Calculated properties

According to r²SCAN, V_Ru on the Ru/Si-terminated (211) surface of CsCl-type RuSi (ideal truncation of the bulk crystal) (remark: not checked against measurements; a lower path may exist; may include the magnetism of the slab's underside; uses lower magnetic states in which it wasn't relaxed; this ideal face wouldn't be stable in equilibrium; an unusually large prefactor, for which the harmonic approximation is untested) has a Vineyard attempt frequency (across [01-1]) of 2700 THz.